[r2SCAN on HSE06 geometries] wurtzite AlN in P63mc, No. 186, carbon dopant on a nitrogen site adjacent to a titanium dopant on an aluminum site (CN–TiAl), charge -1, spin 1/2, about Cs symmetry, nucleus: Al with 4 N at 1.87 to 1.90 Å, 3.03 Å from the atom with the most spin, mean of 2 alike (remark: the isotropic part lacks core polarization): isotropic ²⁷Al HFCC = 18.2 MHz, b(²⁷Al) = (A∥ − A_iso)/2 = 0.75 MHz
[r2SCAN on HSE06 geometries] α-Al2O3 in R-3c, Pb on Al's site, charge 0, spin 1/2, about C3 symmetry, nucleus: Al with 6 O at 1.81 to 1.99 Å, 3.17 Å from the atom with the most spin, mean of 3 alike (remark: the isotropic part lacks core polarization): isotropic ²⁷Al HFCC = -4.83 MHz, b(²⁷Al) = (A∥ − A_iso)/2 = 0.35 MHz